DFT results

compound  space group  case  method  remark  result
monoclinic Cd5HgS6  Cm, monoclinic  +1.5% biaxial strain in the (001) plane  AM05  -  calculated bandgap 0.86 eV
tetragonal Gd2AuSb4  P-4m2, tetragonal  -  SevenNet-0 (machine-learned potential)  -  G_Hill 13.17 GPa; E_Hill 37.02 GPa; elastic constant C11 88.81 GPa; elastic constant C12 72.00 GPa; elastic constant C13 54.50 GPa; elastic constant C33 67.94 GPa
monoclinic Ta3SbO10  Pm, monoclinic  -  MACE-MPA-0 (machine-learned potential)  -  enthalpy of formation -2.54 eV atom⁻¹
hexagonal LaH2F  P6/mmm, hexagonal  -  LDA  doubtful  electron band mass 1.33 m_0
HgSnSTe  P4/mmm  at 1.5 GPa  PBE  -  volume 26.5 Å³/atom
orthorhombic NbMo3  Cmmm, orthorhombic  +2% uniaxial strain along [010], other dimensions held  r²SCAN  -  density of states within about 0.2 eV of the Fermi energy 0.478 states/eV per atom; average Fermi velocity 7.339 10⁵ m/s; total energy per atom referenced to zero strain 6.840 meV per atom; axial stress under uniaxial loading (tensile positive) 7.079 GPa
orthorhombic ScB3N4  Pmm2, orthorhombic  -  PBE+D3(BJ)  -  enthalpy of formation -0.50 eV atom⁻¹
monoclinic Ge4S2SeTe  Pm, monoclinic  +1% biaxial strain in the (001) plane  GLLB-SC  doubtful  electron band mass 0.85 m_0